We ran r2SCAN molecular dynamics on the recoil ejection of SiCl from the surface of Cl-Si(100)(2×1) with one Si-Cl bond on each dimer atom (outward momentum normal to the surface imparted to the entire SiCl moiety, attached via 3 Si–Si bonds with its Si lying 1.94 Å beneath the topmost atom, 1.18 nm² simulation cell, 0 K) (remark: this method missed its lab check on differences between elements' cohesive energies; the threshold for a recoil of one of its atoms alone could be quite different) and found that its threshold recoil energy is 9.28 eV and its ratio of the threshold recoil energy to the frozen-atom removal energy is 1.49.
When the recoil ejection of Cl from the surface of Cl-terminated Si$_{0.5}$Ge$_{0.5}$(100)-(2×1) (one Cl per dimer atom) (Cl bonded to 1 surface Si atom and 0.11 Å lower than the highest atom, initial velocity along the outward normal, 1.22 nm² supercell, T = 0 K) is calculated with r2SCAN molecular dynamics (remark: not checked against measurements), the threshold recoil energy is 5.14 eV and the ratio of the threshold recoil energy to the frozen-atom removal energy is 1.26.
When the recoil ejection of CuBr from the surface of initially clean Cu(111) with 1.5 Br atoms added per nm² (kick along the outward normal to the group CuBr as a whole with ligands that it shared with its neighbours, which has 9 Cu-Cu and 2 Br-Cu bonds to the surface and whose Cu lies 2.02 Å below the highest atom, 0.66 nm² cell at 0 K) is calculated with r2SCAN molecular dynamics (remark: this method missed its lab check on differences between elements' cohesive energies; the threshold for a recoil of one of its atoms alone could be quite different), the threshold recoil energy is 5.06 eV and the ratio of the threshold recoil energy to the frozen-atom removal energy is 1.03.